Calculated properties

* tetragonal Rb2ReBr5Cl (I4mm, tetragonal): r2SCAN+rVV10 mean Bader basin volume V_Bader of Rb 27.9 Å^3, mean Bader basin volume V_Bader of Re 14.6 Å^3, mean Bader basin volume V_Bader of Br 34.9 Å^3, mean Bader basin volume V_Bader of Cl 31.1 Å^3
* monoclinic La4CO3 (P2/c, monoclinic): r2SCAN mean Bader basin volume V_Bader of La 20.9 Å^3, mean Bader basin volume V_Bader of C 18.6 Å^3, mean Bader basin volume V_Bader of O 14.2 Å^3
* tetragonal Mn2O2Se (I4/mmm, tetragonal): r2SCAN mean Bader basin volume V_Bader of Mn 9.4 Å^3, mean Bader basin volume V_Bader of O 11.9 Å^3, mean Bader basin volume V_Bader of Se 24.9 Å^3
* monoclinic Tl2PuSnSe4 (P2/m, monoclinic): r2SCAN+rVV10 mean Bader basin volume V_Bader of Tl 30.7 Å^3, mean Bader basin volume V_Bader of Pu 20.9 Å^3, mean Bader basin volume V_Bader of Sn 22.4 Å^3, mean Bader basin volume V_Bader of Se 31.9 Å^3
* monoclinic LaCu2In2 (C2/m, monoclinic): r2SCAN mean Bader basin volume V_Bader of La 24.0 Å^3, mean Bader basin volume V_Bader of Cu 17.0 Å^3, mean Bader basin volume V_Bader of In 25.1 Å^3
* monoclinic C6H13Cl2Fe2NO11 (Cc, monoclinic): r2SCAN+U+rVV10 mean Bader basin volume V_Bader of N 13.4 Å^3, mean Bader basin volume V_Bader of H 4.0 Å^3, mean Bader basin volume V_Bader of Fe 8.1 Å^3, mean Bader basin volume V_Bader of C 6.5 Å^3, mean Bader basin volume V_Bader of O 16.3 Å^3, mean Bader basin volume V_Bader of Cl 33.3 Å^3
* orthorhombic SrCa2Ge (Cmcm, orthorhombic): r2SCAN mean Bader basin volume V_Bader of Sr 27.9 Å^3, mean Bader basin volume V_Bader of Ca 21.7 Å^3, mean Bader basin volume V_Bader of Ge 54.9 Å^3
* La3NiPt (C2/m): r2SCAN mean Bader basin volume V_Bader of La 27.6 Å^3, mean Bader basin volume V_Bader of Ni 22.9 Å^3, mean Bader basin volume V_Bader of Pt 31.9 Å^3